Calculated properties

cubic ScRb3F6 (Fm-3m) / GGA-PBE / net magnetic moment μ 0.0 Bohr magnetons per atom
trigonal Rh6Nb2B (P-3m1) / r²SCAN / net magnetic moment μ 0.0 Bohr magnetons per atom
tetragonal AlAuPd2 (P4/mmm) / r²SCAN / net magnetic moment μ 0.0 Bohr magnetons per atom
tetragonal TbKTe4 (P4/nbm) / GGA-PBE (remark: 4f moments left out) / net magnetic moment μ 0.0 Bohr magnetons per atom
monoclinic Sn2LaIBr6 (P21) / r²SCAN+rVV10 / net magnetic moment μ 0.0 Bohr magnetons per atom
orthorhombic MnCa3O4 (Cmc21) / r²SCAN+rVV10 / net magnetic moment μ 0.0 Bohr magnetons per atom
(H3O)2KAl3F12 (R-3m) / r²SCAN+rVV10 / net magnetic moment μ 0.0 Bohr magnetons per atom
hexagonal CaAl2O7B2 (P-6) / r²SCAN / net magnetic moment μ 0.0 Bohr magnetons per atom
spinel Cr2HgO4 / r²SCAN+U / net magnetic moment μ 0.9 Bohr magnetons per atom
tetragonal AgCsCl2 (P4/mbm) / r²SCAN / net magnetic moment μ 0.0 Bohr magnetons per atom
monoclinic V2MnO6 (C2/c) / r²SCAN+U / net magnetic moment μ 0.6 Bohr magnetons per atom
ThVGe (P4/nmm) / r²SCAN / net magnetic moment μ 0.0 Bohr magnetons per atom